## oxygen vacancy near the SiO2/Si(001) interface, 5.9 Å into the amorphous SiO2 from interface 1, total charge 0, reaction: Si-Si + HF → Si-F + H-Si
RPBE + transition-state theory with a kT/h prefactor results
remark: one path at one site in one model; not checked against measurements
log10 of the forward rate constant (s⁻¹) from the ZPE-corrected barrier at 125 °C: 7.0
log10 of the forward rate constant (s⁻¹) from the ZPE-corrected barrier at 400 °C: 9.6
log10(k_rev/s⁻¹) with zero-point energy correction at 125 °C: -15.3
log10(k_rev/s⁻¹) with zero-point energy correction at 400 °C: -3.6

## Si_3≡C• defect near the interface of SiO2 on the polar faces of 4H-SiC, 0.8 Å into the 4H-SiC from interface 2, the C face, (000-1), of 4H-SiC against SiO2, total charge 0, reaction: C• + HF → C-F + H
RPBE + transition-state theory with a kT/h prefactor results
remark: one path at one site in one model; not checked against measurements
log10 of the forward rate constant (s⁻¹) from the ZPE-corrected barrier at 125 °C: -16.6
log10 of the forward rate constant (s⁻¹) from the ZPE-corrected barrier at 400 °C: -4.3
log10(k_rev/s⁻¹) with zero-point energy correction at 125 °C: 3.2
log10(k_rev/s⁻¹) with zero-point energy correction at 400 °C: 7.4

## V_O near the interfaces of a HfO2/SiO2 bilayer on Si(001), 0.7 Å into the amorphous SiO2 from interface 1, the upper (001) face of Si against SiO2, total charge 0, reaction: Si-Si + HF → Si-F + H-Si
r²SCAN+rVV10 + transition-state theory with a kT/h prefactor results
remark: one path at one site in one model; an end point may not be fully relaxed; the reactants have a lower arrangement; not checked against measurements
log10 of the forward rate constant (s⁻¹) from the ZPE-corrected barrier at 125 °C: 1.1
log10 of the forward rate constant (s⁻¹) from the ZPE-corrected barrier at 400 °C: 6.2

## O vacancy in the vicinity of the a-InGaZnO4/a-SiO2 interface (model no. 2), 1.8 Å into the amorphous SiO2 from interface 1, total charge 0, reaction: Si-Si + H2O → Si-OH + H-Si
r²SCAN+rVV10 + transition-state theory with a kT/h prefactor results
remark: one path at one site in one model; the bonds that change differ from those named; may include a change elsewhere in the stack; more than one step, with one saddle converged; not checked against measurements
log10 of the forward rate constant (s⁻¹) from the ZPE-corrected barrier at 125 °C: 8.6
log10 of the forward rate constant (s⁻¹) from the ZPE-corrected barrier at 400 °C: 10.6
log10(k_rev/s⁻¹) with zero-point energy correction at 125 °C: -21.1
log10(k_rev/s⁻¹) with zero-point energy correction at 400 °C: -7.0